compound; symmetry; case; theory; remark; result
alpha-aluminum oxide; -; (F_O + V_O) complex, net magnetization 0 μB (q = +3), 1 μB (q = +2), metastable geometry for q = +2; r2SCAN; "the pair isn't bound at some charges; such barriers missed their lab check, and real ones can be far lower"; "E_b (Marcus), electron capture, q = +3 1.03 eV; height of the crossing point above the initial-state minimum in the configuration coordinate diagram, hole capture at q = +2 0.21 eV; hole capture barrier from Marcus theory (initial charge state +2) 0.20 eV"
amorphous indium gallium oxide with an atomic In:Ga ratio of 1:2; -; "O atom (bonded to 1 In and 2 Ga; 3.36 Å from the defect) at an O vacancy holding one H (charge -1; as H on metal; the missing O was bonded to 1 In and 2 Ga; nearest metals Ga at 1.6 Å, In at 1.7 Å, Ga at 2.1 Å, Ga at 3.2 Å and Ga at 3.8 Å)"; r2SCAN; "not checked against measurements; a learned potential made the glass; metals trap two of the electrons, and in HSE06 such forms are almost never as stable as charge +1; without the cell's charged background, about 0.2 eV higher per unit of positive charge; with the core hole its sign may differ"; "initial-state O 1s core-level binding energy shift relative to the O average in the defect-free film 0.03 eV; ΔE_B(O 1s, initial state) with respect to the same site in the defect-free cell -0.09 eV"
HfZrO4; Pc; Sr on Hf's site, net spin 1 μB at charge -1 and 0 μB at charge -2; DD-r²SCAN + one-dimensional multiphonon theory with HSE06 coupling; "one charge is never the lowest (negative U); the host also self-traps holes; from an extrapolated curve; near or past the s-wave limit, so it only shows fast capture; such values missed their lab check badly, and real capture can be far faster"; hole capture cross section by direct multiphonon emission at room temperature for the defect in charge state -2 1.6e-13 cm²
solid Lu(C2H12B2N)3(thf) (C2H12B2N has SMILES [BH3-][N+]([BH3-])(C)C); -; molecular solid, P21/c, 4 f.u. per primitive cell; r²SCAN+rVV10//rev-vdW-DF2; the same calculation in rev-vdW-DF2 missed its lab check on differences between like compounds; enthalpy of sublimation at 298 K 151.1 kJ mol⁻¹